Calculated properties

formula  space group  system  theory  remark  density of states N(E) averaged over approximately E$_{F}$ ± 0.4 eV [states/eV per atom]
tetragonal V$_{2}$MoSi  P4$_{2}$/mmc, tetragonal  chromium dopant on a vanadium site, 1 out of 16  PBEsol  doubtful: the average over energy may be far from the value at the Fermi level itself, and can even change the other way  0.709
PtPd3Se8  C2/m  -  rVV10  -  0.408